First-principles data

At the SevenNet-0 (machine-learned potential) level, Sn4Zn4AsP5Sb2 in #1 shows a formation energy of -0.16 eV per atom.
At the vdW-DF2 level, W3La2O12 in #15 (remark: doubtful: it includes the strain energy of another functional's geometry) shows a formation energy of -2.95 eV per atom. In the lab, it shows a formation enthalpy of -4540 kJ/mol.
According to mBEEF, BiCa2SbSe4F2 in #74 (remark: doubtful: it includes the strain energy of another functional's geometry) has a formation energy of -1.79 eV per atom.
At the DFT (LDA) level, GaInSb2 in #26 (remark: doubtful: it includes the strain energy of another functional's geometry) shows a formation energy of -0.08 eV per atom.
At the DFT (r2SCAN) level, PbS2 in #58 shows a formation energy of -0.38 eV per atom.
According to hybrid DFT (HSE06), HfSnGe2O8 in Cmmm has a formation energy of -2.09 eV per atom.
At the MACE-MPA-0 (machine-learned potential) level, Hg4Rb3KCs4Te4 in #16 shows a formation energy of -0.77 eV per atom.
At the MACE-MPA-0 (machine-learned potential) level, Pb2SiO4 in #62 shows a formation energy of -2.01 eV per atom. Measurements on Pb2SiO4 (phase not stated) find a formation enthalpy of -1309 kJ/mol (298.16 K, crystalline).
At the TPSS level, PtPdSe2S2 in C2/m (remark: doubtful: it includes the strain energy of another functional's geometry) shows a formation energy of -0.23 eV per atom.
According to DFT (r2SCAN), PtNi2 in Cmcm has a formation energy of -0.10 eV per atom.
At the DFT (r2SCAN) level, ZrGe3 in #63 shows a formation energy of -0.37 eV per atom.
At the DFT (r2SCAN) level, AuAgGe4P4 in P2/c shows a formation energy of 0.19 eV per atom.
At the PET-OMat-S (machine-learned potential) level, InSc2Y3N6 in #12 shows a formation energy of -1.45 eV per atom.
At the AM05 level, Al4GaPAs4 in #44 (remark: doubtful: it includes the strain energy of another functional's geometry) shows a formation energy of -0.42 eV per atom.
At the DFT (r2SCAN) level, Ru2CaAs2 in #139 shows a formation energy of -0.74 eV per atom.
According to TM, Al3Fe4Si in #123 (remark: doubtful: it includes the strain energy of another functional's geometry) has a formation energy of -0.42 eV per atom.
At the MACE-MPA-0 (machine-learned potential) level, Au4Al in P213 shows a formation energy of -0.20 eV per atom.
At the PET-MAD-S 1.6 (machine-learned potential) level, SnCu2Sr in #166 shows a formation energy of -0.29 eV per atom.
According to DFT (PBEsol), Ru3CoSc4C8 in #121 has a formation energy of -0.20 eV per atom.
According to DFT (PBEsol), KLaS2 in R-3m has a formation energy of -1.93 eV per atom.
According to BEEF-vdW, TaSn2S6 in C2/m (remark: doubtful: it includes the strain energy of another functional's geometry) has a formation energy of -0.60 eV per atom.
At the r²SCAN+rVV10 level, MnPbLi2Cl6 in #148 shows a formation energy of -1.76 eV per atom.
According to hybrid DFT (HSE06), Al4Au2Sc3 in #12 (remark: doubtful: it includes the strain energy of another functional's geometry) has a formation energy of -0.70 eV per atom.
According to hybrid DFT (HSE06), Cd9YCe2 in #71 (remark: doubtful: it includes the strain energy of another functional's geometry) has a formation energy of -0.44 eV per atom.
At the DFT (PBEsol) level, PbFe in #191 shows a formation energy of 0.33 eV per atom.
At the DFT (PBEsol) level, AgPt2Se3 in #164 shows a formation energy of -0.29 eV per atom.
At the MS1 level, NbTa3S8 in #71 (remark: doubtful: it includes the strain energy of another functional's geometry) shows a formation energy of -0.83 eV per atom.
At the DFT (LDA) level, CuYMg11 in #12 (remark: doubtful: it includes the strain energy of another functional's geometry) shows a formation energy of -0.02 eV per atom.
According to DFT (r2SCAN), LuYLi2F8 in #82 (remark: doubtful: it includes the strain energy of another functional's geometry) has a formation energy of -4.02 eV per atom.
According to DFT (r2SCAN), Ga3AlPAs2Sb in #1 has a formation energy of -0.42 eV per atom.
According to DFT (PBEsol), rhombohedral V2O3 (remark: doubtful) has a formation energy of -2.40 eV per atom. In experiments on it, the formation enthalpy is -1210 kJ/mol (298 K).
At the SOGGA level, ZnIr4Nb3 in #123 (remark: doubtful: it includes the strain energy of another functional's geometry) shows a formation energy of -0.45 eV per atom.